First-principles data

TiTaRuCo (Pmmm), Mn substituting for Ta, 1 in 8 by r2SCAN+rVV10 -> substitution energy -0.23 eV
Ba3Se2Po (P-3m1) by r²SCAN -> formation energy -2.20 eV/atom
Ta<sub>2</sub>WGe<sub>6</sub> (C222, no. 21), Ga<sub>Ge</sub> center (next to 5 Ge, 2 Ta and 3 W), on 1 of 24 sublattice sites by r2SCAN+rVV10 -> density of states within about 0.4 eV of the Fermi level 0.292 states/eV per atom
MgScPd4Ga2 (R-3m) by r2SCAN-L -> density of states within about 0.4 eV of the Fermi level 0.447 states/eV per atom
RuCo6 (R-3m) by r²SCAN (remark: doubtful) -> formation energy 0.07 eV/atom
UOs<sub>2</sub>Si<sub>2</sub> (C2/m, no. 12), neutral V<sub>Si</sub> center, 30 atoms/cell by GGA-PBEsol -> mean outward shift of the defect site's first shell of neighbours -0.256 Å, largest shift of a host atom 0.504 Å
RbKCaH4 (I4mm), (100) surface, 6.6 Å film by r²SCAN -> surface energy 0.31 J/m2
K<sub>2</sub>TlPO<sub>4</sub>(100) slab (Imm2, no. 44), film 14.2 angstroms in thickness by r2SCAN+D4 -> surface energy 0.55 J/m2
YTaAl (P4/nmm), (100) surface, 8.1 Å film by vdW-DF (remark: doubtful: it includes the strain energy of another functional's geometry) -> surface energy 1.59 J/m2
BaBi<sub>2</sub>Al<sub>2</sub>O<sub>7</sub> (R32, no. 155), As<sub>Bi</sub> center, on 1 of 8 sublattice sites by HSE -> calculated widest gap near the Fermi level 4.476 eV, calculated gap between filled and empty levels 4.476 eV
NaMgAsO<sub>4</sub> (I-4, no. 82), Ge<sub>As</sub> center, on 1 of 5 sublattice sites by HSE (remark: doubtful: it includes the strain energy of another functional's geometry) -> substitution energy 2.16 eV
CaCoCuGe2 (I-4m2), neutral Ge-on-Cu antisite, 25-atom cell by GGA-PBEsol -> mean outward shift of the defect site's first shell of neighbours 0.105 Å, largest shift of a host atom 0.105 Å